Calculated properties

DFT (PBEsol) predicts that AuNaTe [Cmcm, orthorhombic] (on the lattice of CuAuTe) has an average nearest-neighbour interatomic distance of 2.863 Å and an average Na-site bond length (6 nearest neighbors) of 3.062 Å.
DFT (PBEsol) predicts that InNi2Sb [P21, monoclinic] has a D(E) averaged from about 0.2 eV below to about 0.2 eV above EF of 0.495 states/eV per atom.